Computed values

Within r2SCAN+rVV10, a surface Hf atom (bonded to 4 F and 4 O; 2.2 Å below the adsorbate-free surface's top heavy atom) beside intact adsorbed W(CO)6 on fluorinated monoclinic HfO2(-111) with a surface F density of 18.3 × 10¹⁴ cm⁻² (areal coverage of 0.76 per square nanometer) (remark: the surface is metastable, as it has a lower form; a bond of the surface opens) is found to have a shortest bond length Hf-F of 1.89 Å, a longest bond length Hf-F of 2.23 Å, a shortest bond length Hf-O of 2.10 Å and a longest bond length Hf-O of 2.40 Å.